First-principles data

Ca2MgTeO6 (R-3); a symmetry test for piezoelectricity; largest harvesting figure e31,f²/ε: 0.0 GPa; hydrostatic piezoelectric coefficient: 0.0 pC/N; largest piezoelectric shear coefficient: 0.0 pC/N; largest coupling of a shear thickness vibration: 0.0 %
Y4Sn3 (#220); a learned potential, Reuss's bound at 300 K, on a structure that the potential relaxed and DFT didn't; Reuss bulk modulus at 300 K by a learned potential: 66.3 GPa
CaHg2 (#191); r2SCAN; phonon-limited resistivity at 300 K: 24.2 μΩ cm
CaThSe2 (#166); r2SCAN; magnetic moment: 0.00 μB per atom
Li6Co7Al16 (Fm-3m), wavelength: 633, thickness: 10; PBEsol, from the optical spectrum; plasma energy of the free electrons: 2.77 eV
NaPd5 (#191); PBEsol; volume: 17.2 Å³ per atom
K7Li4Ca4Au4 (#139); r2SCAN; volume: 39.3 Å³ per atom
antifluorite Li2S (Fm-3m); perturbation theory (r²SCAN); electronic permittivity, as AMSET was given it: 3.6
Sn2Sb2Se5 (#164); r²SCAN+rVV10; density: 5.98 g/cm³; energy above competing phases: 30 meV/atom; cohesive energy: 3.24 eV/atom
SiH2 (#63); r²SCAN+rVV10; volume: 12.9 Å³ per atom
BiPO4 (#141); r2SCAN; magnetic moment: 0.00 μB per atom
Li2CdBr4 (#31); r²SCAN+rVV10; magnetic moment: 0.00 μB per atom
Sr3CdZn5O9 (#9); r2SCAN; static dielectric constant: 9.8
NdScNiAs2 (P63mc); PBEsol, quasi-harmonic to first order; mean linear thermal expansion from 300 to 1000 K by PBEsol: 10.9 10⁻⁶/K; mean linear thermal expansion at 300 K by PBEsol: 10.4 10⁻⁶/K; mean Grüneisen parameter at 300 K by PBEsol: 1.62; thermal pressure coefficient at 300 K by PBEsol: 3.27 MPa/K
HoCrO4 (#88); HSE06 (remark: 4f levels left out); computed least direct gap: 1.89 eV
Sn2BrF3 (P213); r2SCAN; computed Kane energy of the transition across the least direct gap: 1.80 eV
KAgMg2F6 (#123); r²SCAN with independent particles and HSE06's gap; electronic permittivity by independent particles: 2.20; Abbe number: 85.6; spread of the onset of absorption between polarisations: 0.83 eV; absorption coefficient at 589 nm: 0.00 per μm
Na4P2S6 (#12); r2SCAN; volume: 22.7 Å³ per atom
beta-Li3TaO4 (#15); r²SCAN+rVV10; magnetic moment: 0.00 μB per atom
CaBe2P2 (#164); HSE06; computed least direct gap: 2.24 eV
LiGaGe2O6 (#146); HSE06; computed band gap: 5.01 eV
Sr2SF2 (#164); HSE06; computed least direct gap: 4.72 eV
YTi2O5F (P21/m); r2SCAN; highest vibration at Γ, without the longitudinal shift: 810 cm⁻¹; strongest Raman line between 120 and 400 cm⁻¹: 173 cm⁻¹; scattering efficiency of the strongest Raman line between 120 and 400 cm⁻¹: 680.4 10⁻⁹ per cm and steradian; scattering efficiency of all the Raman lines between 120 and 400 cm⁻¹, longitudinal ones aside: 1975.3 10⁻⁹ per cm and steradian; share of the strongest Raman line between 120 and 400 cm⁻¹ in the spectrum's area: 23 %
InTa2Se4 (#44); r²SCAN+rVV10; share of sunlight that a flat surface absorbs: 67 %; plasmonic quality −ε1/ε2 at 633 nm: 0.00; reflectance at 633 nm: 32 %; transmittance of daylight through a film 10 nm thick: 49 %; contrast of the reflectance between polarisations at 633 nm: 7 points; ratio of the second-greatest to the greatest of the three principal plasma energies: 0.87